Simulation summary

- YRh<sub>4</sub>Al<sub>3</sub> intermetallic (R-3m, no. 166): r²SCAN absorption cross section per particle volume (C<sub>abs</sub>/V) for a small sphere immersed in water, 400 to 700 nm 17 μm²/μm³, absorption cross section per particle volume (C<sub>abs</sub>/V) for a small sphere immersed in water, 700 to 1350 nm 4.9 μm²/μm³
- LaMgFeAl<sub>2</sub> intermetallic (P4/mmm, no. 123): r²SCAN absorption cross section per particle volume (C<sub>abs</sub>/V) for a small sphere immersed in water, 400 to 700 nm 14 μm²/μm³, absorption cross section per particle volume (C<sub>abs</sub>/V) for a small sphere immersed in water, 700 to 1350 nm 5.6 μm²/μm³
- Sc3ZnN (Pm-3m): r²SCAN absorption cross section per particle volume (C<sub>abs</sub>/V) for a small sphere immersed in water, 400 to 700 nm 16 μm²/μm³, absorption cross section per particle volume (C<sub>abs</sub>/V) for a small sphere immersed in water, 700 to 1350 nm 4.5 μm²/μm³
- Au<sub>2</sub>ZnBi intermetallic (P2<sub>1</sub>/m, no. 11): r²SCAN absorption cross section per particle volume (C<sub>abs</sub>/V) for a small sphere immersed in water, 400 to 700 nm 13 μm²/μm³, absorption cross section per particle volume (C<sub>abs</sub>/V) for a small sphere immersed in water, 700 to 1350 nm 3.3 μm²/μm³
- NdPd2Ge2 (I4/mmm): r²SCAN absorption cross section per particle volume (C<sub>abs</sub>/V) for a small sphere immersed in water, 400 to 700 nm 24 μm²/μm³, absorption cross section per particle volume (C<sub>abs</sub>/V) for a small sphere immersed in water, 700 to 1350 nm 6.8 μm²/μm³
- Sr<sub>3</sub>Au<sub>8</sub>Al<sub>3</sub> intermetallic (C2/m, no. 12): r²SCAN absorption cross section per particle volume (C<sub>abs</sub>/V) for a small sphere immersed in water, 400 to 700 nm 25 μm²/μm³, absorption cross section per particle volume (C<sub>abs</sub>/V) for a small sphere immersed in water, 700 to 1350 nm 4.7 μm²/μm³
- SrNiGe (P213): r²SCAN absorption cross section per particle volume (C<sub>abs</sub>/V) for a small sphere immersed in water, 400 to 700 nm 25 μm²/μm³, absorption cross section per particle volume (C<sub>abs</sub>/V) for a small sphere immersed in water, 700 to 1350 nm 6.0 μm²/μm³
- palladium boride Pd<sub>3</sub>B (Pnma, no. 62): r²SCAN absorption cross section per particle volume (C<sub>abs</sub>/V) for a small sphere immersed in water, 400 to 700 nm 18 μm²/μm³, absorption cross section per particle volume (C<sub>abs</sub>/V) for a small sphere immersed in water, 700 to 1350 nm 4.5 μm²/μm³